Simulation summary

| formula | symmetry | case | method | enthalpy of formation [eV per atom] |
|---|---|---|---|---|
| F4N2NiO2 | C2/m | - | r2SCAN+rVV10 | -1.10 |
| NaNi2O6Sr2 | C2/c | - | r2SCAN+U | -1.84 |
| Sr4ZnO5 | P-3m1 | - | DFT (r2SCAN) | -2.58 |
| MoN4Sc3 | C2 | - | DFT (r2SCAN) | -1.76 |
| LiInGe2 | P63/mmc | - | DFT (r2SCAN) | -0.09 |
| Nb2O5Zr | P-1 | - | DFT (r2SCAN) | -2.95 |
| HfMgN3V | P2_1/m | - | DFT (r2SCAN) | -1.51 |
| TiVZn4 | F-43m | - | DFT (r2SCAN) | -0.19 |
| AlBr6Dy | P312 | - | r2SCAN+rVV10 | -1.66 |
| NiHfTe4 | P-3m1 | - | r2SCAN+rVV10 | -0.61 |
| Mg3(BO3)(CO3)(OH) | Cm | - | hybrid DFT (HSE06) | -2.27 |
| Cu2SiO5 | P-1 | - | DFT (r2SCAN) | -1.48 |
| PbCu2Se2 | Pnma | - | r2SCAN+rVV10 | -0.29 |
| Ir3BSb | P21/m | - | r2SCAN+rVV10 | -0.06 |
| Ge2TeS | Pmc21 | - | r2SCAN+rVV10 | -0.10 |
| TiV5Ga2 | P42/mcm | - | DFT (r2SCAN) | -0.26 |
| Sc2SiTi | P4_2/n | - | DFT (r2SCAN) | -0.49 |
| BaSe6SnY2 | Ima2 | - | DFT (r2SCAN) | -1.72 |
| N4TbTiV | P2_12_12_1 | - | DFT (r2SCAN) | -1.54 |
| GaSbSe5Sn | C2/m | without spin polarization | r2SCAN+rVV10 | -0.43 |
| HfN3Nb4 | I4/mmm | - | DFT-PBEsol | -1.14 |
| ScGaHfO5 | C2/c | - | DFT (r2SCAN) | -3.17 |
| Si2TiW3 | P1 | - | DFT (r2SCAN) | -0.33 |
| HgNiO6Ti2 | R-3 | - | r2SCAN+U | -2.28 |
| Al2RuO6 | P-31m | - | DFT (r2SCAN) | -2.16 |
| CoNi2Zn2P2S2 | Amm2 | - | r2SCAN+rVV10 | -0.63 |
| Te5VY2 | C2/m | - | r2SCAN+rVV10 | -1.18 |
| Cu2O6Se | C2 | - | r2SCAN+rVV10 | -0.53 |
| InO5RhTi | P-1 | - | DFT (r2SCAN) | -2.05 |
| B2Be3Sc | P6/mmm | without spin polarization | DFT (r2SCAN) | -0.09 |
| Zr2TaBC2 | C2/m | - | DFT (r2SCAN) | -0.91 |
| BiInTe | P-3m1 | - | optB86b-vdW | 0.03 |